Calculated properties

- fcc La [Fm-3m], (001) surface, 7.7 Å film: PET-OMat-S (machine-learned potential) E_surf 0.58 J m⁻²
- Cd2SSe [R-3m], neutral Cd interstitial, 28-atom cell: DFT (PBEsol) maximum host-atom displacement Δr_max 0.464 angstrom